Calculated properties

compound, space group, theory, principal EFG component Vzz at the Au site [×10²¹ V/m²], quadrupole asymmetry parameter for gold, magnitude of the Au quadrupole coupling constant [MHz], frequency of the uppermost Au NQR line [MHz]
AuO8P2U, #12, r²SCAN+U, -32.9, 0.23, 435, 220